[HSE06] Mo4W3Nb4, (110)-oriented film, about 9 Å thick (on the ordered crystal's own axes), with Co for the outermost W: calculated band-gap energy = 0.00 eV
[r2SCAN] VPt5Ni6 (Immm): V/N = 12.7 Å³ per atom